Computed values

With rev-vdW-DF2, we obtain for a sheet of BaSnF4 (P4/nmm) (2 layers) an EA of 2.32 eV. Calculations on the (001) surface of pyrite-type PtBi2 (Pa-3) (13.4 Å film) with DFT-PBEsol yield a work function φ of 3.95 eV. With SevenNet-0 (machine-learned potential), we obtain for the (10-10) face of Hf2S (dihafnium sulfide) (P6_3/mmc) (8.8 Å thick) a surface energy of 1.50 J m⁻². Calculations on the (10-10) face of ZrN (zirconium nitride) (P6_3/mmc) (5.5 Å thick) with PET-OMAD-S (machine-learned potential) yield a surface energy of 1.71 J m⁻². Calculations on a freestanding sheet of Sn2PbGe3Se6 with DFT-PBE yield a formation energy from the elements of -0.29 eV/atom. With r2SCAN+rVV10, we obtain for tetragonal silver indium selenide an arithmetic mean of the Voigt and Reuss shear moduli of 12.19 GPa, a VRH Young's modulus of 34.01 GPa, a C11 of 64.80 GPa, a C12 of 49.62 GPa, a C13 of 49.41 GPa and a C33 of 62.24 GPa. With DFT-PBEsol, we obtain for the (100) face of orthorhombic Ag3Sn (9.6 Å thick) a surface energy of 0.74 J m⁻². With DFT-PBE, we obtain for the neutral point defect As_Ga (next to 3 As and 1 P) in CuPt-ordered Ga2PAs (28-atom supercell) an average outward displacement of the defect's nearest neighbors of 0.134 angstrom and a maximum host-atom displacement of 0.229 angstrom. Calculations on Ru2ZnSi (P4/mmm) with DFT-PBEsol yield a unit-cell edge length a of 2.910 angstrom, a length of lattice vector c of 6.027 angstrom, a volumetric mass density of 9.615 g/cm^3, an avg. NN distance rNN of 2.517 angstrom and a shortest interatomic distance d_min of 2.481 angstrom. With DFT-PBE, we obtain for a neutral Al vacancy (site 3 of 3) in TiAl3O6 (R3) (40-atom cell, from the pure elements) (remark: doubtful: it includes the strain energy of another functional's geometry) an energy of formation of 0.49 eV. In experiments on InSe (phase not stated), the formation enthalpy is -118 kJ/mol (powder, 298.15 K, uncertainty 13 kJ/mol, auxiliary data not documented, oxygen combustion calorimetry). With PBE+D4+SOC, we obtain for beta-indium monoselenide (remark: doubtful: it includes the strain energy of another functional's geometry) a formation energy from the elements of -0.47 eV/atom. Calculations on the (11-20) face of ScNbCo2Sb2 (R3m) (4.2 Å thick) with DFT-PBE yield an IP of 3.79 eV. With DFT (LDA), we obtain for the point defect Ti_V in VW (Cmmm) (doped with 6.25% titanium) a density of states within about 0.4 eV of the Fermi energy of 0.898 states/eV per atom. With HSE06@PBE, we obtain for the (010) face of monoclinic lithium zirconate (C2/c) (4.5 Å thick) an IP of 5.86 eV. When bulk PbSeO3 (P21/m) is measured, the band gap is 3.17 eV. Calculations on a freestanding sheet of molybdomenite (lead selenite) (3 layers thick) with r2SCAN+rVV10 yield a computed Eg of 3.54 eV. With DFT-PBE, we obtain for ScTiFe2O6 (R3) (remark: not the ground state) a volumetric mass density of 4.575 g/cm^3, an avg. NN distance rNN of 1.972 angstrom, a unit-cell edge length a of 5.181 angstrom, a length of lattice vector c of 14.08 angstrom, an avg. distance from Ti to its 6 NNs of 2.002 angstrom and an avg. distance from Sc to its 6 NNs of 2.125 angstrom. Calculations on a sheet of InS (P63/mmc) (1 layer) with DFT-PBEsol yield a directional harmonic mean hole mass ⟨1/mh*⟩⁻¹ of 5.080 m_e. With DFT-HSE06, we obtain for Sr2AlInSn2 (P6_3mc) a computed Eg of 0.00 eV. With SevenNet-0 (machine-learned potential), we obtain for Be4SiGe3As4P4 (Cm) a K0 of 68 GPa. Calculations on InGaS2 (P-6m2) with PBE+D3(BJ) yield a computed largest gap near EF of 1.002 eV and a computed occupied-unoccupied gap of 1.002 eV. With DFT-PBEsol, we obtain for the neutral point defect C_i in Re2C (P6_3/mmc) (24-site supercell, μ_Re at the Re-rich limit) an energy of formation of 3.28 eV. With PW91, we obtain for the (100) face of Y3Au2 (P4/mbm) (4.0 Å thick) a density of states within about 0.2 eV of the Fermi energy of 1.129 states/eV per atom. Measurements on Bi2Te3 (R-3m) find an ionisation energy of 5.3 eV (photoemission threshold). Calculations on a sheet of rhombohedral Bi2Te3 (R-3m) (2 layers) with PBEsol+D3(BJ) yield an IP of 5.16 eV. Calculations on MgAl7 (P-6m2) with DFT-PBE yield a volumetric mass density of 2.562 g/cm^3, an avg. NN distance rNN of 2.853 angstrom, a unit-cell edge length a of 5.758 angstrom, a length of lattice vector c of 4.812 angstrom, an avg. distance from Mg to its 12 NNs of 2.911 angstrom and an avg. distance from Al to its 12 NNs of 2.900 angstrom.